gaseous Zn(OMe)2, name: dimethoxozinc by ωB97M-V//ωB97X-D3(BJ) → ΔE for cation relaxation from the neutral equilibrium structure -0.34 eV
gaseous GeCl2(NMe3), name: dichloro(trimethylamine)germanium by ωB97M-V//ωB97X-D3(BJ) → ΔE for cation relaxation from the neutral equilibrium structure -0.64 eV
gaseous Ru(CO)3(NH3), name: amminetricarbonylruthenium by ωB97M-V//ωB97X-D3(BJ) → ΔE for cation relaxation from the neutral equilibrium structure -0.90 eV, energy of the relaxed anion relative to the anion at the neutral geometry -0.19 eV
gaseous InH(OH), name: hydrido(hydroxo)indium by ωB97M-V//ωB97X-D3(BJ) → ΔE for cation relaxation from the neutral equilibrium structure -1.04 eV, energy of the relaxed anion relative to the anion at the neutral geometry -0.39 eV
gaseous WCpH, name: (cyclopentadienyl)hydridotungsten by ωB97M-V//ωB97X-D3(BJ) → ΔE for cation relaxation from the neutral equilibrium structure -0.24 eV, energy of the relaxed anion relative to the anion at the neutral geometry -0.02 eV
gaseous nPrOH, name: 1-propanol by ωB97M-V//ωB97X-D3(BJ) → ΔE for cation relaxation from the neutral equilibrium structure -0.68 eV
gaseous ZrCl2(OMe)2, name: dichlorodimethoxozirconium by ωB97M-V//ωB97X-D3(BJ) → ΔE for cation relaxation from the neutral equilibrium structure -0.71 eV
gaseous SiCl2(AsH3), name: (arsine)dichlorosilicon by ωB97M-V//ωB97X-D3(BJ) → ΔE for cation relaxation from the neutral equilibrium structure -0.73 eV